{"compound": "MoNbBa2O6", "space_group": "No. 225", "system": "pair: Mo Nb", "method": "PET-OMATPES, in a cluster expansion on structures that the potential relaxed and DFT didn't", "order–disorder temperature TOD from a cluster expansion (CE) of ML-potential energies [K]": 1215, "complete disordering temperature (MLIP-based cluster expansion) [K]": 1329, "antisite fraction at 1000 K from an MLIP-based cluster expansion [%]": 6.1, "ordering energy from an MLIP-based cluster expansion [meV atom⁻¹]": 15}
{"compound": "Ti2LuSe4", "space_group": "No. 12", "method": "r²SCAN", "formation enthalpy [eV atom⁻¹]": -1.57}
{"compound": "CsNiPO4", "space_group": "P-1", "method": "r²SCAN", "formation enthalpy [eV atom⁻¹]": -2.06}
{"compound": "Mn2Mg4As2Te3", "space_group": "No. 166", "method": "r2SCAN+rVV10", "volumetric mass density [g/cm3]": 4.87, "E_hull (compound itself excluded from the hull) [meV atom⁻¹]": 14, "E_coh per atom [eV atom⁻¹]": 3.32}
{"compound": "ordered W0.6Mo0.4F3", "space_group": "No. 166", "method": "r2SCAN+U", "calculated smallest direct gap [eV]": 3.90}
{"compound": "RuUB4", "space_group": "No. 65", "method": "r²SCAN", "calculated band gap [eV]": 0.00}
{"compound": "AlCaLiF6", "space_group": "No. 149", "method": "HSE", "magnetic moment [μB per atom]": 0.00}
{"compound": "SnRbF3", "space_group": "No. 159", "method": "GGA-PBEsol", "formation enthalpy [eV atom⁻¹]": -2.43}
{"compound": "VZn3SiN5", "space_group": "No. 4", "method": "HSE", "calculated smallest direct gap [eV]": 3.15}
{"compound": "MoB2O6", "space_group": "No. 31", "method": "r²SCAN", "volumetric mass density [g/cm3]": 3.21, "E_hull (compound itself excluded from the hull) [meV atom⁻¹]": 42, "E_coh per atom [eV atom⁻¹]": 6.19}
{"compound": "RbIF8", "space_group": "No. 107", "method": "r²SCAN", "calculated band gap [eV]": 2.46}
{"compound": "AlTiNi2", "space_group": "No. 225", "system": "pair: Al Ti", "method": "PET-OMATPES, in a cluster expansion (on structures that the potential relaxed and DFT didn't)", "disordering temperature by a cluster expansion [K]": 3603, "temperature of full disorder by a cluster expansion [K]": 3729, "share of antisites at 1000 K by a cluster expansion [%]": 0.0, "ordering energy by a cluster expansion [meV per atom]": 100}